Simulation summary

Cu2VSeS3 in Cm by rev-vdW-DF2 → D(E) averaged from about 0.2 eV below to about 0.2 eV above E_F 0.697 states/eV per atom
Pt3V2 in Immm, No. 71, at 3 gigapascals by BEEF-vdW → D(E) averaged from about 0.2 eV below to about 0.2 eV above E_F 0.888 states/eV per atom